First-principles data

crystal; symmetry; functional; V/N [Å3/atom]
Ba3Cu2ScInO5Te2; C2/m; HSE06 hybrid DFT; 18.9
Ba2NbAs3; Pnma; r2SCAN+rVV10; 31.2